- half-Heusler MnNiSb (F-43m), uniaxial [001] strain of +2.4%: PBE net magnetic moment μ 1.33 μ_B/atom; vs experiment: unstrained MnNiSb (C1b, F-43m): saturation moment per atom = 1.28 μB
- TiVO4 (Cmmm): RPBE net magnetic moment μ 0.17 μ_B/atom